Computed values

According to rev-vdW-DF2, α-Sn has a density of states within about 0.2 eV of the Fermi level of 0.088 states/eV per atom.
According to r2SCAN, FeRe5 (space group Cmmm, #65) (remark: doubtful: two programs disagree under PBEsol) has a density of states within about 0.2 eV of the Fermi level of 0.712 states/eV per atom and a largest spin moment on one atom of 2.390 μB.
At the r2SCAN level, HfCuSi (space group P63/mmc) shows a density of states within about 0.2 eV of the Fermi level of 0.344 states/eV per atom.
According to r2SCAN+D3(BJ), VSeS (space group R-3m) (remark: doubtful: a missing or small moment may come from starting with too little spin, or none) has a density of states within about 0.2 eV of the Fermi level of 0.795 states/eV per atom.
At the HSE06 level, SnTe (space group Pm-3m, #221) (at p = 2 GPa) shows a density of states within about 0.2 eV of the Fermi level of 0.580 states/eV per atom and a mean Fermi velocity of 9.160 10⁵ m/s.
At the MS-PBEl level, Sn2NiCu3Au2 (space group Amm2, #38) shows a density of states within about 0.2 eV of the Fermi level of 0.404 states/eV per atom.
According to HISS, AlFe3 (space group Fm-3m, #225) (remark: doubtful: the cells may be in different spin or electronic states, so their differences needn't come from the stated change) has a density of states within about 0.2 eV of the Fermi level of 0.383 states/eV per atom, a spin polarisation near the Fermi level of -45.68 % and a largest spin moment on one atom of 3.253 μB. Measurements on it find an ordered moment of 2.14 μB (for Fe, Fe I site).
At the HSE06 level, La5BiSe4 (space group I4/m) shows a density of states within about 0.2 eV of the Fermi level of 0.417 states/eV per atom.
According to PBEsol, AlLaSi2 (space group P-3m1, #164) has a density of states within about 0.2 eV of the Fermi level of 0.315 states/eV per atom.
At the r2SCAN+SOC level, GaMn2Nb (space group Fm-3m, #225) shows a density of states within about 0.2 eV of the Fermi level of 0.574 states/eV per atom, a largest spin moment on one atom of 3.425 μB and a largest orbital moment on one atom, in size of 0.014 μB.
At the SCAN+rVV10 level, Sn2Mn2Lu (space group I4/mmm, #139) (remark: not the ground state) shows a density of states within about 0.2 eV of the Fermi level of 0.648 states/eV per atom, a spin polarisation near the Fermi level of -67.80 % and a largest spin moment on one atom of 3.904 μB.
At the LDA (VWN) level, NbO (space group P4/nmm, #129) shows a density of states within about 0.2 eV of the Fermi level of 0.729 states/eV per atom and a mean Fermi velocity of 3.364 10⁵ m/s.